DFT results

CdS(110) (F4̄3m) covered by TlSe(110) (I4/mcm)
functional: r2SCAN+rVV10 with HSE06 band edges
valence band offset (film relative to the substrate): 1.22 eV
conduction band offset (film relative to the substrate): -0.371 eV